Simulation summary

Calculations on Hf3ZrSe5Te3 in Pm (ε_biax = -3% in the (001) plane) with PBE+D3(BJ) yield a volume of 25 Å³/atom.